First-principles data

| crystal | space group | system | theory | remark | result |
|---|---|---|---|---|---|
| Zn5S3Te2 | R3m | P substituting for S (site 3 of 3), 1 in 12 | DFT-LDA | doubtful: it includes the strain energy of another functional's geometry | substitution energy 1.5 eV |
| MoSe4Ti | Cm | - | r2SCAN+D3(BJ)-ATM | - | DOS near E_F (about ±0.2 eV) 0.560 states/eV per atom |